LC-ωPBE-D3(BJ)/SMD//B3LYP-D4 run on aqueous cleavage of the Ge-Ge bond of Ge(GeH3)(OH)2-GeH3 (a cluster model of germanium) by HF with HCl, 3 extra explicit H2O, [preassociated etchant] = 1 M, associative mechanism (remark: this method missed its lab check) finished: relative Gibbs energy of the pre-reactive complex (25 °C, separated reactants as zero) = 7.4 kJ/mol, ΔG_TS1 vs. isolated reactants (Ge–F bond making plus 3 H transfers, T = 25 °C) = 24.3 kJ/mol, relative Gibbs energy of intermediate 1 (adduct, 25 °C, separated reactants = 0) = 7.4 kJ/mol, Gibbs free energy of TS2 (Ge–Ge cleavage with 2 H transfers) relative to the separated reactants at 25 °C = 157.9 kJ/mol, ΔG(IM2) relative to isolated reactants (bond cleaved, new group on central atom, T = 25 °C) = 139.7 kJ/mol, TS3 Gibbs energy vs. free reactants (2 H transfers, 25 °C) = 145.9 kJ/mol